Simulation summary

## CaMn2SnO6 [No. 146]
TPSSh results
computed energy gap between occupied and unoccupied states: 0.979 eV
largest on-site spin moment: 4.364 μ_B

## Rh2Pd7 [No. 162], (10-10) facet, 16.3 Å film
DFT-HSE06 results
WF: 4.7 eV